DFT results

With r2SCAN+rVV10, we obtain for ordered Ba0.25Sr0.75S (space group P4/mmm) (at T = 300 K) a lattice thermal conductivity (kL) of 6.7 W/(m·K), a kL (no isotope scattering) of 6.8 W/(m·K), a phonon thermal conductivity for a grain size of 100 nm of 3.8 W/(m·K), a thermal diffusivity of the lattice of 4.9 mm²/s, a ρc_v of 1.37 MJ/(m³ K) and a heat-capacity-weighted phonon–phonon linewidth in per cent of frequency of 1.7. With r2SCAN, we obtain for NaEuGeO4 (space group Pnma) (at 600 K) a phonon thermal conductivity along the a axis of 1.7 W/(m·K), a lattice thermal conductivity along [010] of 2.2 W/(m·K) and a lattice part of the thermal conductivity along c of 1.9 W/(m·K).